First-principles data

| crystal | symmetry | case | theory | remark | top optical phonon [cm-1] |
|---|---|---|---|---|---|
| tetragonal yttrium zinc germanide YZn2Ge | P4/mmm | - | HSE06 | without LO-TO splitting | 220 |
| rhombohedral magnesium cadmium zinc oxide MgCdZn5O7 | R3m | - | HSE06 | without LO-TO splitting | 656 |
| Na2ZnSnCl6 | R3 | on the lattice of Na2CdSnCl6 | r2SCAN | without LO-TO splitting | 265 |
| trigonal MgLaPt2Al2 intermetallic | P-3m1 | - | HSE06 | without LO-TO splitting | 334 |
| tetragonal Pd2Ag2Al intermetallic | I4/mmm | - | PBEsol | without LO-TO splitting | 337 |
| hexagonal tantalum silicide TaSi | P-6m2 | - | PBEsol | without LO-TO splitting | 417 |
| tetragonal AgAlSiS4 | I-4 | - | PBEsol | without LO-TO splitting | 507 |
| monoclinic tantalum oxide Ta6O | C2/m | at 20 GPa | PBEsol | without LO-TO splitting | 726 |
| Hg5SeTe4 | R3m | - | PET-OMat-S (machine-learned potential) | without LO-TO splitting | 148 |
| tetragonal HfTiAuCu intermetallic | P4mm | - | PET-OMat-S (machine-learned potential) | without LO-TO splitting | 258 |
| rhombohedral V6Mo intermetallic | R-3 | - | PBEsol | without LO-TO splitting | 260 |
| rhombohedral Al7As5Sb2 | R3m | at 3 GPa | r2SCAN | without LO-TO splitting | 402 |